Relaxed structures from a DFT study of interstitial Si near the interface of Si4O5N2 on Si(001)

They can include metastable forms and reference structures, such as a clean host or a free molecule. Learned potentials proposed many of the starting structures, and made any amorphous part.

A periodic cell (H6N22O54Si155, charge +2), relaxed in r2SCAN:
237
Lattice="11.5491 0 0 0 11.5491 0 -0.5436 -0.5228 28.8671" pbc="T T T"
O 10.914 7.292 0.165
O 3.307 11.327 0.325
O 0.4 11.353 0.302
Si 10.306 11.418 0.498
Si 9.298 3.842 0.565
O 5.155 6.025 0.594
Si 4.948 11.252 0.625
Si 2.197 3.558 0.662
Si 4.574 7.535 0.654
Si 5.197 3.282 0.828
Si 9.47 7.446 1.004
Si 2.273 7.589 1.011
Si 1.849 11.353 1.119
Si 9.561 1.789 1.807
O 5.547 8.07 1.85
Si 5.474 5.235 2.036
Si 1.793 5.529 2.021
Si 9.553 9.58 1.955
Si 5.487 1.456 2.138
Si 1.839 1.827 2.236
Si 9.381 5.514 2.226
Si 5.533 9.664 2.285
Si 1.819 9.423 2.375
Si 7.585 1.723 3.259
Si 11.351 1.861 3.407
Si 7.391 5.606 3.413
Si 11.403 5.561 3.424
Si 7.617 9.655 3.383
Si 3.649 5.563 3.502
Si 11.338 9.458 3.508
Si 3.699 1.726 3.631
Si 3.687 9.571 3.738
Si 7.495 3.652 4.729
Si 7.497 7.613 4.695
Si 7.581 -0.064 4.813
Si 11.353 7.501 4.805
Si 11.359 11.451 4.778
Si 3.698 3.69 4.911
Si 11.376 3.705 4.855
Si 3.696 7.516 4.867
Si 3.639 11.451 5.053
Si 9.404 7.536 6.126
Si 1.662 -0.108 6.249
Si 9.473 -0.103 6.188
Si 1.743 3.687 6.23
Si 5.643 3.677 6.211
Si 9.412 3.704 6.157
Si 1.732 7.538 6.177
Si 5.639 7.561 6.174
Si 5.659 11.431 6.219
Si 5.645 5.634 7.543
Si 9.415 5.636 7.53
Si 1.703 9.479 7.525
Si 5.614 9.484 7.543
Si 9.439 9.48 7.5
Si 1.72 1.787 7.607
Si 5.625 1.774 7.59
Si 9.449 1.797 7.566
Si 1.741 5.635 7.567
Si 3.676 1.761 8.912
Si 7.535 1.773 8.946
Si 3.693 5.642 8.904
Si 7.53 5.639 8.937
Si 11.35 5.641 8.913
Si 3.643 9.502 8.857
Si 7.534 9.491 8.899
Si 11.352 9.491 8.892
Si 11.359 1.788 8.951
Si 3.685 3.688 10.247
Si 3.654 7.606 10.242
Si -0.181 -0.157 10.299
Si 3.655 -0.164 10.269
Si 7.518 -0.16 10.306
Si -0.184 3.709 10.281
Si 7.52 3.704 10.276
Si -0.182 7.596 10.262
Si 7.525 7.586 10.273
Si 5.559 -0.151 11.647
Si 1.766 3.665 11.608
Si 5.592 3.698 11.625
Si 9.438 3.668 11.619
Si 1.739 7.569 11.643
Si 9.458 7.613 11.621
Si 5.573 7.664 11.6
Si 1.758 -0.154 11.67
Si 9.45 -0.14 11.669
Si 1.754 5.59 12.937
Si 9.474 5.638 12.861
Si 5.537 5.709 12.851
Si 1.74 1.772 13.038
Si 5.572 1.764 12.999
Si 9.416 1.775 13.037
Si 1.796 9.476 13.067
Si 5.63 9.528 13.091
Si 9.403 9.503 13.056
Si 7.508 5.789 14.06
Si -0.188 5.427 14.249
Si 3.671 5.654 14.299
Si -0.204 1.727 14.392
Si 7.471 1.732 14.388
Si 3.676 1.808 14.395
Si -0.179 9.484 14.373
Si 3.716 9.495 14.511
Si 7.541 9.647 14.532
Si 7.309 3.867 15.289
Si -0.159 7.384 15.527
Si 7.515 7.569 15.6
Si 3.643 3.776 15.732
Si -0.22 -0.174 15.815
Si 3.733 -0.066 15.818
Si 11.222 3.59 15.821
Si 3.739 7.464 15.875
Si 7.609 0.001 16.073
Si 1.623 8.953 16.572
Si 9.026 3.866 16.771
Si 5.62 4.442 16.826
Si 9.456 7.097 16.823
Si 1.685 6.58 16.924
Si 1.734 0.199 17.028
Si 1.693 4.074 17.046
Si 5.793 6.793 16.992
H 1.738 1.723 17.069
Si 5.572 -0.027 17.326
N 9.275 5.437 17.421
Si 9.655 -0.036 17.507
O 8.286 2.764 17.8
O 1.388 7.886 18.132
O 5.344 10.105 18.19
O 6.028 3.951 18.367
N 9.797 7.625 18.446
N 5.636 1.343 18.452
O 6.284 6.963 18.538
O 9.488 10.213 18.465
O 10.229 1.117 18.552
Si 6.888 2.594 18.64
O 1.992 3.655 18.584
Si 9.693 5.989 18.972
Si 1.836 -0.055 19.382
O 11.129 5.402 19.447
O 3.401 8.656 19.506
Si 9.383 8.929 19.453
Si 4.427 9.933 19.545
N 3.55 -0.118 19.616
Si 1.806 8.38 19.709
Si 4.536 1.305 19.829
Si 7.135 7.047 19.93
N 1.033 1.462 19.974
N 7.794 8.653 20.025
N 1.166 9.971 20.04
Si 10.848 1.311 20.064
O 7.396 2.31 20.134
Si 1.922 2.999 20.083
N 8.478 5.905 20.137
N 3.48 2.499 20.608
O 1.347 7.064 20.581
O 7.549 -0.315 20.799
Si 0.423 5.661 20.821
O 10.374 9.007 20.784
O 5.402 9.678 20.799
O 10.587 -0.029 20.915
O 10.141 2.495 20.912
O 1.317 4.271 20.982
H 6.125 6.82 20.96
Si 7.007 9.734 21.085
Si -0.112 10.182 21.209
Si 7.05 1.168 21.261
N 5.368 1.131 21.366
Si 9.005 5.639 21.758
N 10.748 5.866 22.028
H 2.914 0.49 22.109
Si 3.887 1.585 22.118
O 8.611 4.148 22.232
Si 9.25 2.669 22.291
O 8.005 1.632 22.473
O 8.09 6.714 22.541
O 7.305 9.273 22.613
O 0.574 10.37 22.664
Si 7.221 7.818 23.338
O 5.636 7.429 23.37
O 10.185 2.46 23.573
O 3.951 2.042 23.672
Si 10.962 6.164 23.731
H 1.154 4.629 23.799
O 10.811 7.749 24.064
Si 1.018 10.891 24.178
H 7.07 4.368 24.346
N 0.86 5.454 24.308
O 3.227 8.097 24.335
O 2.524 -0.069 24.382
O 9.629 5.54 24.436
O 0.056 0.557 24.605
Si 4.704 7.513 24.696
Si 3.585 1.034 24.948
N 7.837 7.749 24.928
Si 10.496 1.672 24.953
N 0.878 9.485 25.128
N 7.102 4.953 25.168
Si 8.378 6.081 25.326
Si 10.905 8.757 25.346
O 4.924 0.27 25.432
O 4.594 6.027 25.375
O 9.791 9.92 25.423
Si 2.199 8.504 25.547
O 9.215 0.927 25.601
N 5.379 8.62 25.826
O 11.024 2.787 25.98
Si 1.349 5.546 25.97
Si 7.06 8.833 26.047
N 7.277 10.554 26.027
O 3.025 1.945 26.156
Si 5.726 5.144 26.17
O 1.804 7.076 26.206
Si 8.904 11.019 26.242
O 2.474 4.465 26.394
Si 5.942 -0.079 26.667
O 10.877 7.911 26.716
O 2.959 9.38 26.659
N 5.094 3.671 26.797
N 8.87 6.149 26.946
Si 3.401 3.289 27.025
N 0.006 5.255 27.014
Si 4.455 9.104 27.178
O 6.501 1.301 27.31
Si -0.391 3.615 27.356
O 6.29 6.037 27.415
Si 10.459 6.509 27.429
O 7.459 8.38 27.56
O 9.234 11.013 27.833
Si 6.08 2.755 27.931
N 5.104 10.54 27.887
Si 7.624 6.792 27.951
O 0.721 2.829 28.212
O 4.379 7.892 28.227
O 9.884 3.589 28.314
O 7.426 3.459 28.485
H 1.206 7.313 28.525
N 3.19 2.992 28.74

A periodic cell (H6N22O54Si155, charge +2), relaxed in r2SCAN:
237
Lattice="11.5491 0 0 0 11.5491 0 -0.5436 -0.5228 28.8671" pbc="T T T"
O 10.896 7.318 0.175
O 0.384 11.342 0.285
O 3.3 11.321 0.314
Si 10.291 11.427 0.481
Si 2.191 3.55 0.615
Si 9.287 3.863 0.597
O 5.158 6.023 0.584
Si 4.569 7.53 0.645
Si 4.941 11.252 0.622
Si 5.21 3.289 0.814
Si 9.445 7.453 1.006
Si 2.266 7.581 0.999
Si 1.837 11.343 1.101
Si 9.548 1.789 1.804
O 5.54 8.067 1.84
Si 9.529 9.588 1.947
Si 5.463 5.236 2.033
Si 1.771 5.513 1.992
Si 5.479 1.459 2.123
Si 1.822 1.823 2.203
Si 9.34 5.529 2.247
Si 5.518 9.659 2.283
Si 1.804 9.414 2.361
Si 7.572 1.713 3.255
Si 11.343 1.851 3.395
Si 11.386 5.549 3.409
Si 7.36 5.607 3.431
Si 7.599 9.65 3.383
Si 3.624 5.548 3.482
Si 11.322 9.446 3.493
Si 3.68 1.719 3.606
Si 3.669 9.556 3.728
Si 7.479 3.638 4.726
Si 7.476 7.61 4.702
Si 7.565 -0.072 4.812
Si 11.362 3.692 4.843
Si 11.339 7.486 4.791
Si 11.349 11.436 4.764
Si 3.68 3.675 4.895
Si 3.677 7.498 4.852
Si 3.623 11.442 5.032
Si 9.398 3.683 6.149
Si 9.392 7.513 6.117
Si 1.73 3.667 6.219
Si 5.623 3.656 6.2
Si 1.717 7.516 6.165
Si 5.615 7.541 6.169
Si 1.651 11.42 6.236
Si 5.636 11.413 6.208
Si 9.464 11.425 6.176
Si 5.63 5.61 7.535
Si 9.401 5.612 7.523
Si 1.694 9.455 7.512
Si 5.593 9.462 7.533
Si 9.431 9.455 7.487
Si 1.707 1.764 7.595
Si 5.603 1.753 7.58
Si 9.437 1.773 7.554
Si 1.729 5.611 7.559
Si 3.658 1.733 8.91
Si 7.516 1.732 8.926
Si 11.347 1.757 8.939
Si 3.681 5.612 8.898
Si 7.514 5.605 8.933
Si 11.338 5.61 8.903
Si 3.627 9.471 8.853
Si 7.521 9.455 8.879
Si 11.344 9.459 8.879
Si 3.667 3.661 10.249
Si 3.644 7.571 10.239
Si -0.192 3.675 10.27
Si 7.503 3.655 10.258
Si -0.185 7.562 10.251
Si 7.512 7.556 10.265
Si 7.498 11.347 10.284
Si -0.192 11.359 10.283
Si 3.642 11.352 10.263
Si 9.429 -0.188 11.636
Si 1.746 3.633 11.617
Si 5.583 3.64 11.616
Si 9.425 3.608 11.595
Si 1.731 7.529 11.641
Si 5.564 7.631 11.6
Si 9.453 7.581 11.606
Si 5.55 11.333 11.637
Si 1.745 -0.198 11.658
Si 9.465 5.586 12.818
Si 5.524 5.659 12.825
Si 1.737 1.724 13.027
Si 5.565 1.695 12.984
Si 9.418 1.713 13.014
Si 1.748 5.557 12.961
Si 9.412 9.473 13.043
Si 1.793 9.434 13.055
Si 5.58 9.481 13.12
Si 7.505 5.74 14.022
Si -0.237 5.328 14.235
Si 3.695 5.602 14.308
Si -0.178 9.462 14.348
Si -0.207 1.627 14.379
Si 3.676 1.71 14.383
Si 7.475 1.682 14.36
Si 3.664 9.434 14.549
Si 7.54 9.63 14.505
Si 7.316 3.822 15.256
Si -0.166 7.366 15.411
Si 7.434 7.544 15.555
Si 3.68 3.673 15.689
Si -0.159 -0.252 15.829
Si 11.243 3.491 15.794
Si 3.695 -0.132 15.853
Si 3.697 7.42 15.876
Si 7.627 -0.027 16.063
Si 9.048 3.784 16.713
Si 1.735 6.369 16.74
Si 9.379 6.962 16.68
Si 5.633 4.391 16.802
Si 1.726 4.01 16.951
Si 5.736 6.74 16.974
Si 1.731 0.137 17.133
H 1.714 1.643 17.083
Si 5.578 -0.031 17.29
N 9.266 5.375 17.412
Si 9.706 -0.047 17.473
O 8.325 2.706 17.762
Si 0.167 7.587 17.755
O 5.353 10.106 18.163
O 6.091 3.941 18.346
N 5.673 1.343 18.421
N 10.027 7.558 18.421
O 0.871 8.861 18.412
O 9.571 10.158 18.405
O 10.274 1.105 18.532
O 2.008 3.678 18.532
O 6.306 6.94 18.503
Si 6.928 2.57 18.605
Si 9.698 5.869 18.965
Si 1.872 0.051 19.52
O 11.128 5.339 19.474
O 3.308 8.756 19.459
Si 9.469 8.955 19.467
Si 4.417 9.966 19.501
N 3.601 -0.055 19.608
Si 4.584 1.352 19.804
Si 1.722 8.67 19.823
Si 7.143 7.038 19.891
Si 10.87 1.392 20.041
N 1.052 1.576 20.021
N 7.872 8.626 19.957
O 7.45 2.303 20.098
Si 1.976 3.092 20.055
N 8.5 5.913 20.121
O 1.266 7.201 20.485
N 1.315 10.221 20.469
N 3.531 2.556 20.582
O 7.562 -0.323 20.742
O 5.431 9.629 20.717
Si 0.46 5.738 20.809
O 10.452 9.109 20.776
O 10.537 0.084 20.922
O 10.159 2.593 20.867
H 6.146 6.855 20.938
O 1.421 4.4 20.953
Si 7.031 9.721 21.01
Si 7.092 1.169 21.227
N 5.413 1.171 21.348
Si -0.144 10.352 21.355
Si 9.037 5.66 21.766
N 10.779 5.922 22.02
H 2.948 0.542 22.086
Si 3.929 1.631 22.095
O 8.649 4.168 22.24
Si 9.292 2.684 22.27
O 8.061 1.628 22.431
O 8.088 6.727 22.509
O 7.33 9.264 22.537
O 0.281 10.549 22.889
Si 7.224 7.835 23.313
O 5.636 7.466 23.351
O 10.238 2.424 23.542
O 3.991 2.069 23.655
Si 10.989 6.206 23.734
H 1.175 4.657 23.811
O 10.856 7.788 24.081
H 7.084 4.396 24.32
N 0.873 5.48 24.318
O 3.224 8.128 24.335
Si 0.966 10.996 24.325
O 2.498 -0.006 24.365
O 9.639 5.584 24.404
Si 4.702 7.533 24.683
O 0.105 0.68 24.896
Si 3.59 1.071 24.93
N 7.847 7.774 24.9
Si 10.447 1.738 25.003
N 7.115 4.978 25.145
N 0.885 9.54 25.196
O 4.603 6.039 25.344
Si 8.39 6.106 25.311
O 4.903 0.274 25.43
Si 10.913 8.8 25.366
O 9.791 9.959 25.41
O 9.147 0.955 25.56
Si 2.209 8.545 25.559
N 5.386 8.623 25.821
O 10.808 2.926 26.013
Si 1.359 5.585 25.985
Si 7.064 8.846 26.03
N 7.264 10.565 26.009
O 3.03 1.994 26.125
Si 5.736 5.161 26.147
O 1.804 7.118 26.208
Si 8.884 11.047 26.225
O 2.492 4.512 26.404
Si 5.93 -0.072 26.659
O 10.86 7.958 26.736
O 2.985 9.41 26.663
N 5.109 3.691 26.783
N 8.88 6.167 26.931
Si 3.413 3.319 27.014
N 0.02 5.309 27.034
Si 4.473 9.106 27.182
O 6.488 1.309 27.292
Si -0.412 3.684 27.392
O 6.296 6.054 27.392
Si 10.458 6.549 27.44
O 7.473 8.392 27.54
O 9.224 -0.497 27.813
Si 6.099 2.771 27.914
Si 7.628 6.803 27.937
N 5.117 10.541 27.891
O 0.746 2.841 28.129
O 4.381 7.885 28.217
O 7.481 3.445 28.421
O 9.964 3.702 28.473
H 1.203 7.318 28.514
N 3.202 2.995 28.722

A periodic cell (H6N22O54Si155), relaxed in r2SCAN:
237
Lattice="11.5491 0 0 0 11.5491 0 -0.5436 -0.5228 28.8671" pbc="T T T"
O 10.926 7.299 0.136
O 0.417 11.349 0.293
O 3.322 11.325 0.323
Si 10.321 11.416 0.485
Si 9.309 3.844 0.559
O 5.176 6.03 0.586
Si 4.592 7.538 0.648
Si 4.965 11.257 0.622
Si 2.199 3.571 0.657
Si 5.201 3.293 0.823
Si 9.488 7.449 0.988
Si 2.292 7.59 1.005
Si 1.864 11.353 1.116
Si 9.58 1.787 1.799
O 5.575 8.074 1.834
Si 5.495 5.242 2.031
Si 1.808 5.533 2.021
Si 9.575 9.578 1.953
Si 5.503 1.462 2.125
Si 1.855 1.829 2.227
Si 9.402 5.519 2.215
Si 5.558 9.665 2.281
Si 1.84 9.422 2.373
Si 7.604 1.717 3.253
Si 11.372 1.853 3.404
Si 7.415 5.605 3.407
Si 11.421 5.559 3.421
Si 7.64 9.65 3.385
Si 3.672 5.562 3.495
Si 11.361 9.451 3.509
Si 3.717 1.72 3.622
Si 3.712 9.562 3.733
Si 7.525 3.649 4.72
Si 7.522 7.606 4.7
Si 7.606 -0.068 4.814
Si 11.403 3.7 4.846
Si 11.378 7.494 4.808
Si 11.39 11.444 4.782
Si 3.729 3.685 4.899
Si 3.724 7.509 4.868
Si 3.668 11.443 5.045
Si 9.432 7.525 6.132
Si 9.502 -0.111 6.188
Si 1.776 3.678 6.214
Si 5.674 3.672 6.199
Si 9.442 3.696 6.15
Si 1.762 7.521 6.18
Si 5.665 7.549 6.182
Si 5.681 11.424 6.221
Si 1.7 11.426 6.254
Si 5.678 5.616 7.548
Si 9.449 5.619 7.535
Si 1.74 9.457 7.53
Si 5.642 9.474 7.55
Si 9.472 9.47 7.503
Si 1.767 1.786 7.596
Si 5.658 1.775 7.583
Si 9.487 1.793 7.56
Si 1.779 5.61 7.567
Si -0.141 1.775 8.933
Si 3.717 1.781 8.917
Si 7.569 1.762 8.932
Si -0.158 5.607 8.912
Si 3.729 5.616 8.915
Si 7.564 5.616 8.945
Si -0.161 9.466 8.895
Si 3.676 9.479 8.875
Si 7.568 9.48 8.902
Si 3.688 -0.153 10.244
Si -0.127 -0.164 10.278
Si 7.56 -0.161 10.297
Si -0.137 3.674 10.286
Si 3.721 3.688 10.303
Si 7.554 3.673 10.284
Si -0.129 7.557 10.255
Si 3.699 7.567 10.26
Si 7.567 7.569 10.271
Si 5.586 -0.162 11.612
Si 9.508 -0.16 11.637
Si 9.479 3.602 11.611
Si 5.63 7.629 11.616
Si 9.508 7.56 11.603
Si 1.808 -0.143 11.656
Si 1.782 3.668 11.666
Si 5.652 3.69 11.673
Si 1.781 7.551 11.655
Si 9.538 5.569 12.829
Si 5.612 5.703 12.931
Si 5.573 1.718 13.011
Si 1.753 5.601 13.009
Si 1.897 9.49 13.024
Si 9.563 9.475 12.99
Si 9.463 1.719 13.062
Si 1.739 1.754 13.079
Si 5.652 9.527 13.055
Si 7.629 5.592 14.106
Si -0.235 5.469 14.323
Si 3.719 5.652 14.314
Si -0.041 9.48 14.322
Si 7.642 9.612 14.325
Si 7.486 1.562 14.371
Si 3.676 1.786 14.433
Si -0.195 1.717 14.492
Si 3.784 9.458 14.513
Si 7.279 3.659 15.279
Si -0.081 7.474 15.495
Si 3.588 3.781 15.737
Si -0.208 -0.258 15.838
Si 3.73 -0.117 15.826
Si 3.848 7.457 15.841
Si 11.236 3.633 15.905
Si 7.603 -0.064 16.175
Si 8.137 6.463 16.209
Si 7.478 8.988 16.488
Si 8.962 3.716 16.815
Si 5.587 4.395 16.811
Si 9.633 8.193 16.764
Si 1.746 6.93 16.899
Si 1.736 0.17 17.036
H 1.745 1.669 17.031
Si 5.892 6.763 16.986
Si 1.695 4.388 17.062
Si 5.523 -0.047 17.378
N 8.913 5.349 17.397
Si 9.67 -0.065 17.567
O 8.211 2.598 17.823
O 1.4 7.934 18.16
O 5.242 10.133 18.294
O 5.999 3.917 18.359
N 5.564 1.321 18.511
O 2.004 3.709 18.532
N 9.789 7.75 18.467
O 10.257 1.147 18.551
O 6.142 6.953 18.607
Si 6.816 2.551 18.668
O 9.496 10.336 18.715
Si 9.574 6.083 18.802
O 10.993 5.447 19.331
Si 1.779 -0.036 19.379
Si 9.346 8.974 19.581
Si 4.34 9.955 19.65
N 3.471 -0.094 19.724
Si 1.727 8.405 19.667
O 3.339 8.678 19.669
Si 4.463 1.32 19.874
Si 7.055 7.088 19.944
N 1.006 1.513 19.961
Si 1.882 3.057 20.018
N 1.078 10.007 20.035
Si 10.833 1.35 20.073
N 8.438 6 20.083
N 7.727 8.695 20.073
O 7.306 2.347 20.185
N 3.431 2.565 20.616
O 1.231 7.104 20.579
Si 0.321 5.707 20.699
O 7.484 -0.267 20.879
O 10.082 2.531 20.899
O 1.217 4.32 20.89
O 10.3 9.059 20.935
O 5.343 9.724 20.896
O 10.587 0.047 20.995
H 6.093 6.849 21.017
Si 6.947 9.777 21.135
Si -0.139 10.229 21.238
Si 6.968 1.215 21.317
N 5.286 1.17 21.431
Si 8.969 5.679 21.68
N 10.697 5.882 21.97
Si 3.801 1.671 22.137
H 2.777 0.625 22.159
O 8.569 4.196 22.197
Si 9.2 2.713 22.274
O 7.942 1.699 22.515
O 8.084 6.731 22.542
O 7.28 9.305 22.661
O 0.584 10.394 22.685
Si 7.216 7.83 23.332
O 5.633 7.425 23.376
O 10.143 2.49 23.562
O 3.906 2.102 23.707
H 1.295 4.8 23.665
Si 10.942 6.175 23.665
O 10.8 7.764 24.022
Si 1.018 10.911 24.183
H 7.056 4.399 24.316
N 0.839 5.47 24.271
O 3.224 8.106 24.337
O 2.524 -0.06 24.417
O 9.64 5.556 24.434
O 0.053 0.584 24.603
Si 4.7 7.523 24.693
Si 10.479 1.692 24.925
N 7.833 7.754 24.927
Si 3.579 1.059 24.956
N 0.873 9.497 25.132
N 7.102 4.96 25.156
Si 8.381 6.09 25.307
Si 10.898 8.759 25.308
O 4.93 0.298 25.424
O 4.591 6.039 25.38
O 9.787 9.927 25.4
Si 2.19 8.509 25.544
O 9.209 0.935 25.589
N 5.377 8.633 25.822
Si 1.339 5.549 25.928
O 11.011 2.79 25.971
Si 7.06 8.84 26.04
N 7.279 10.562 26.026
O 3.028 1.94 26.193
Si 5.73 5.153 26.161
O 1.803 7.075 26.197
Si 8.909 11.025 26.227
O 2.469 4.468 26.363
Si 5.943 -0.067 26.656
O 10.866 7.91 26.679
O 2.953 9.378 26.664
N 5.095 3.682 26.791
N 8.866 6.149 26.933
Si 3.399 3.306 27.021
N 0.003 5.259 26.981
Si 4.454 9.113 27.172
O 6.504 1.31 27.308
Si -0.39 3.623 27.338
O 6.295 6.041 27.41
Si 10.458 6.512 27.399
O 7.459 8.385 27.555
O 9.253 11.011 27.817
Si 6.081 2.764 27.925
Si 7.63 6.796 27.941
N 5.105 10.55 27.876
O 0.727 2.848 28.202
O 4.388 7.901 28.222
O 9.889 3.599 28.304
O 7.432 3.46 28.483
H 1.227 7.307 28.516
N 3.193 3.02 28.739

A periodic cell (H6N22O54Si155), relaxed in r2SCAN:
237
Lattice="11.5491 0 0 0 11.5491 0 -0.5436 -0.5228 28.8671" pbc="T T T"
O 10.918 7.305 0.168
O 0.397 11.347 0.289
O 3.307 11.325 0.313
Si 10.303 11.423 0.479
Si 2.196 3.561 0.643
Si 9.303 3.854 0.582
O 5.16 6.022 0.588
Si 4.579 7.532 0.643
Si 4.949 11.252 0.619
Si 5.206 3.288 0.833
Si 9.469 7.45 1.002
Si 2.276 7.584 0.995
Si 1.848 11.348 1.108
Si 9.553 1.787 1.798
O 5.547 8.067 1.84
Si 9.541 9.584 1.943
Si 5.472 5.241 2.039
Si 1.783 5.526 2.007
Si 5.48 1.453 2.13
Si 1.829 1.825 2.215
Si 9.368 5.524 2.235
Si 5.526 9.66 2.282
Si 1.812 9.415 2.36
Si 7.577 1.714 3.254
Si 11.343 1.851 3.394
Si 7.381 5.608 3.421
Si 11.396 5.558 3.419
Si 7.608 9.649 3.379
Si 3.637 5.556 3.494
Si 11.327 9.445 3.49
Si 3.684 1.717 3.617
Si 3.676 9.557 3.727
Si 7.484 3.643 4.722
Si 7.484 7.611 4.703
Si 7.566 -0.073 4.809
Si 11.362 3.696 4.84
Si 11.34 7.495 4.801
Si 11.342 11.434 4.757
Si 3.682 3.679 4.899
Si 3.681 7.506 4.865
Si 3.622 11.438 5.035
Si 9.4 3.69 6.147
Si 9.393 7.524 6.13
Si 1.725 3.67 6.215
Si 5.627 3.663 6.197
Si 1.717 7.523 6.177
Si 5.621 7.549 6.179
Si 1.639 11.413 6.223
Si 5.637 11.415 6.207
Si 9.462 11.429 6.176
Si 9.435 1.779 7.55
Si 5.626 5.612 7.537
Si 9.399 5.615 7.528
Si 1.682 9.465 7.523
Si 5.592 9.475 7.546
Si 9.424 9.469 7.502
Si 1.688 1.757 7.57
Si 5.602 1.758 7.572
Si 1.719 5.611 7.561
Si 3.635 1.728 8.867
Si 7.516 1.742 8.918
Si 11.345 1.761 8.934
Si 3.671 5.611 8.896
Si 7.51 5.609 8.934
Si 11.331 5.613 8.915
Si 3.618 9.49 8.861
Si 7.516 9.479 8.901
Si 11.334 9.475 8.898
Si 3.622 3.633 10.211
Si 3.62 7.579 10.229
Si -0.191 -0.167 10.302
Si 3.641 -0.162 10.262
Si 7.512 -0.167 10.308
Si 7.495 3.656 10.256
Si 11.349 3.669 10.275
Si 7.5 7.562 10.26
Si 11.346 7.57 10.26
Si 5.548 -0.167 11.642
Si 5.532 3.593 11.554
Si 9.416 3.602 11.597
Si 1.733 3.652 11.629
Si 1.713 7.552 11.646
Si 5.54 7.631 11.575
Si 9.428 7.58 11.611
Si 9.443 -0.159 11.678
Si 1.754 -0.147 11.67
Si 5.378 5.602 12.704
Si 9.413 5.575 12.809
Si 5.566 1.727 13.037
Si 1.667 5.585 12.97
Si 1.803 9.479 13.039
Si 9.435 9.475 13.045
Si 9.433 1.745 13.077
Si 1.725 1.765 13.07
Si 5.592 9.508 13.066
Si 7.346 5.604 13.844
Si 11.23 5.446 14.295
Si 3.638 5.649 14.281
Si -0.149 9.475 14.347
Si 7.488 1.67 14.441
Si 3.664 1.792 14.441
Si -0.197 1.72 14.472
Si 3.706 9.467 14.505
Si 7.531 9.6 14.468
Si 7.334 3.833 15.312
Si 7.354 7.413 15.258
Si 0.044 7.441 15.514
Si 3.614 3.796 15.737
Si -0.232 -0.246 15.848
Si 3.727 -0.115 15.836
Si 3.782 7.469 15.829
Si -0.276 3.631 15.878
Si 7.635 -0.119 16.12
Si 9.317 6.839 16.215
Si 9.069 3.925 16.81
Si 5.617 4.434 16.813
Si 5.829 6.781 16.906
Si 1.725 0.152 17.033
H 1.712 1.653 17.038
Si 1.793 6.855 16.954
Si 1.724 4.368 17.066
Si 10.311 8.645 17.176
Si 5.574 -0.065 17.346
N 9.288 5.564 17.409
Si 9.704 -0.138 17.596
O 8.304 2.822 17.822
O 1.494 7.816 18.252
O 5.337 10.109 18.273
O 6.017 3.955 18.371
O 6.442 7.086 18.4
N 5.649 1.34 18.45
O 10.269 1.121 18.561
Si 6.894 2.606 18.632
O 2.02 3.726 18.553
N 10.115 7.862 18.77
Si 9.805 6.186 18.916
O 9.4 10.372 18.852
Si 1.823 -0.039 19.375
O 11.169 5.445 19.418
Si 4.405 9.964 19.62
N 3.537 -0.082 19.657
Si 1.79 8.391 19.731
O 3.396 8.698 19.67
Si 4.537 1.333 19.822
Si 9.409 9.031 19.784
N 1.061 1.522 19.948
Si 7.164 7.07 19.862
Si 1.942 3.059 20.035
Si 10.883 1.377 20.058
O 7.403 2.312 20.128
N 8.554 5.996 20.068
N 1.12 10.003 20.079
N 7.788 8.66 20.166
N 3.499 2.556 20.592
O 1.336 7.122 20.708
Si 0.447 5.708 20.803
H 6.108 6.723 20.816
O 7.547 -0.296 20.909
O 10.149 2.575 20.88
O 5.381 9.735 20.886
O 10.668 0.11 21.031
O 1.335 4.312 20.972
O 10.305 9.181 21.159
Si 6.973 9.764 21.175
Si 7.047 1.205 21.282
Si -0.064 10.297 21.314
N 5.365 1.176 21.376
Si 9.028 5.686 21.692
N 10.756 5.886 22.016
H 2.882 0.585 22.135
Si 3.883 1.654 22.105
O 8.618 4.204 22.197
Si 9.263 2.724 22.256
O 8.006 1.709 22.48
O 8.098 6.731 22.519
O 7.266 9.305 22.709
O 0.677 10.482 22.736
Si 7.229 7.811 23.339
O 5.647 7.394 23.373
O 10.201 2.483 23.547
O 3.976 2.096 23.675
Si 10.975 6.173 23.709
H 1.239 4.697 23.751
O 10.85 7.756 24.081
Si 1.059 10.957 24.25
H 7.083 4.384 24.334
N 0.868 5.457 24.306
O 3.238 8.102 24.342
O 2.57 -0.032 24.442
O 9.653 5.554 24.442
O 0.097 0.621 24.696
Si 4.714 7.511 24.692
Si 3.63 1.089 24.949
Si 10.485 1.712 24.939
N 7.85 7.741 24.93
N 7.122 4.953 25.169
N 0.896 9.523 25.166
Si 8.399 6.084 25.323
Si 10.926 8.776 25.347
O 4.968 0.325 25.438
O 4.606 6.03 25.385
O 9.804 9.935 25.405
O 9.203 0.938 25.559
Si 2.211 8.52 25.55
N 5.395 8.623 25.818
O 10.943 2.839 25.989
Si 1.356 5.562 25.962
Si 7.077 8.836 26.036
N 7.289 10.558 26.026
O 3.05 1.98 26.163
Si 5.746 5.149 26.169
O 1.804 7.095 26.205
Si 8.915 11.034 26.217
O 2.493 4.497 26.406
Si 5.963 -0.068 26.672
O 10.874 7.942 26.729
O 2.981 9.383 26.665
N 5.114 3.681 26.805
N 8.884 6.153 26.947
Si 3.417 3.317 27.034
N 0.017 5.28 27.015
Si 4.478 9.105 27.173
O 6.523 1.303 27.337
Si -0.393 3.646 27.362
O 6.305 6.042 27.415
Si 10.468 6.532 27.43
O 7.471 8.387 27.554
O 9.251 11.041 27.808
Si 6.098 2.764 27.939
Si 7.638 6.799 27.947
N 5.118 10.543 27.884
O 0.746 2.841 28.169
O 4.399 7.889 28.219
O 9.928 3.634 28.381
O 7.455 3.467 28.466
H 1.215 7.309 28.508
N 3.201 3.006 28.744
